## WSc3C3 in Cmcm, no. 63
DFT (r2SCAN) results
average Bader charge of Sc: 1.72 e
average Bader charge of W: 0.67 e
average Bader charge of C: -1.95 e